Calculated properties

| Compound | Case | Functional | Remark | Stable charge with the Fermi level at the VBM of Si0.5Ge0.5 [e] | Stable charge with the Fermi level at the CBM of Si0.5Ge0.5 [e] |
|---|---|---|---|---|---|
| a Si vacancy near the interface of SiO2 on Si0.5Ge0.5(001) strained to Si | 7.9 Å into the Si0.5Ge0.5 from interface 1, at a site bonded to 2 Ge + 2 Si | TASK | one site in one model; shallow levels aren't counted | 0.00 | -2 |